Within PBEsol, monoclinic Ga3AlInSb5 in #6 is found to have a crystal density of 5.314 g cm⁻³, a nearest-neighbor distance averaged over all atoms of 2.665 Å, an average bond length from Ga to its 4 closest atoms of 2.668 Å and an average bond length from Al to its 4 closest atoms of 2.680 Å.
Within PBEsol, orthorhombic MoNb3N4 in #25 is found to have an a of 2.919 Å, a lattice parameter b of 5.677 Å and a lattice constant c of 5.044 Å.
An ultrathin sheet of rhombohedral tungsten(IV) sulfide (3 monolayers) was studied in PBEsol, where its calculated minimum direct energy gap equals 1.752 eV. In the lab, bulk WS2 (3R, R3m) shows a smallest direct gap of 2.06 eV (77 K, A exciton transition energy, exciton binding not added).
Within PBEsol, a (100) surface slab of NbTiO4 (t_film ≈ 10 Å, surface ∥ parent {110}_tet, S replacing the outermost O) is found to have a DOS near EF (about ±0.2 eV) of 0.513 states/eV per atom, a spin polarization near EF of 18.38 % and a highest spin magnetic moment among all atomic sites of 0.567 Bohr magnetons.
CoNiSi2 in Pmc21 was studied in rev-vdW-DF2 (remark: doubtful: it includes the strain energy of another functional's geometry), where its formation energy from the elements equals -0.53 eV/atom.
The (101) surface of BaNi2P2 in I4/mmm (7.5 Å film) was studied in MACE-MPA-0 (machine-learned potential), where its surface energy γ equals 0.83 J/m².
a tetragonal HfSnO4(110) slab in #109 (7.3 Å thick film) was studied in PBE, where its surface energy γ equals 1.19 J/m².
rhombohedral Zn3Hg2S4Se in #160 was studied in PET-MAD-S 1.6 (machine-learned potential), where its bulk modulus equals 63 GPa.
The (010) surface of Ta2NbC3 in Immm (9.0 Å film) was studied in PBE, where its DOS near EF (about ±0.2 eV) equals 0.346 states/eV per atom.
Within PBEsol, an orthorhombic hafnium titanate(100) slab in #31 (7.8 Å thick film) is found to have an electron affinity (EA) of 3.59 eV.
Within PET-OMAD-S (machine-learned potential), a cubic Rb3Cs(110) slab in #225 (8.0 Å thick film) is found to have a surface energy γ of 0.04 J/m².
trigonal NbTaC in #156 was studied in PBE (remark: doubtful: it includes the strain energy of another functional's geometry), where its formation energy from the elements equals -0.60 eV/atom.